DFT results

Br2Cl3F3 (space group Cm) (+0.75% biaxial strain in the (001) plane) was studied in PBE+D3(BJ) (remark: doubtful), where its electron band mass equals 1.66 m_e. CdZn$_3$S$_2$Se$_2$ (space group Cmm2) (ε$_{biax}$ = +2.4% in the (100) plane, all other strains zero) was studied in PBEsol, where its electron band mass equals 0.10 m_e. Within PBE, GaAlN2 (space group Pmc21) is found to have an electron band mass of 0.24 m_e. Within PBEsol, zirconia (space group P4$_2$/nmc) (+2.4% axial strain in the [110] direction) is found to have an electron band mass of 0.74 m_e. Within PBEsol, monoclinic CsAuBr2Cl (space group #8) (remark: doubtful: the gap is so narrow that the bands may be inverted) is found to have an electron band mass of 0.11 m_e. Cs$_2$CdSeSO$_6$ (space group R3m) (at 4.5 GPa) was studied in PBEsol, where its electron band mass equals 0.67 m_e. Within PBEsol, PZT 50/50 (space group P4mm) (+2.4% equibiaxial strain in (110)) (remark: doubtful) is found to have an electron band mass of 0.73 m_e. Within LDA, AuCu5I6 (space group P3m1) is found to have an electron band mass of 0.12 m_e.